According to r2SCAN+D3(BJ)+SOC, a nanosheet of monoclinic Sn₂PtS₆ in No. 12 (number of layers: 1) has a formation energy from the elements of -0.51 eV per atom.